Computed values

Crystal; Symmetry; Method; net magnetization [μB/atom]
Mn3Pd20P6; No. 225; DFT (r2SCAN); 0.16
Tl2Cr2USe6; C2/m; r²SCAN+rVV10; 0.73
KLiTcBr6; No. 163; r²SCAN+rVV10; 0.00
Mo2P4O15; No. 4; r²SCAN+U; 0.00
barium cuprate; No. 152; r²SCAN+U; 0.25
Sc2MnGa5; No. 139; DFT (r2SCAN); 0.00
La4FeCl5; No. 12; r²SCAN+rVV10; 0.09
Ni6PtGa; No. 187; DFT (r2SCAN); 0.47
Co3Ru; No. 139; DFT (r2SCAN); 1.78
Rb2RhTe3O12; No. 166; DFT (r2SCAN); 0.00
Sc3Pu(BO3)4; No. 5; DFT (r2SCAN); 0.25
FeCrV2O8; No. 12; r²SCAN+U; 0.00
technetium tribromide; No. 193; r²SCAN+rVV10; 0.00
Cs3RuCl6; No. 12; r²SCAN+rVV10; 0.10
Ti2TaZn6; P6/mmm; DFT (r2SCAN); 0.00
ordered Ba0.5Sr0.5Al; No. 38; DFT (r2SCAN); 0.06
CsNa2PuCl6; No. 146; r²SCAN+U; 0.50
Cs3Li2PuBr8; No. 164; r²SCAN+U; 0.36
Gd2MnN3; No. 71; DFT (r2SCAN); 0.00
Ca6Rh5O15; R32; DFT (r2SCAN); 0.00
Eu6NpO12; R-3; DFT (r2SCAN); 1.95
Zr11VO24; P1; r²SCAN+U; 0.03
CsNiCoCl6; No. 149; r²SCAN+U+rVV10; 0.22
TaVNiIr; No. 47; DFT (r2SCAN); 0.00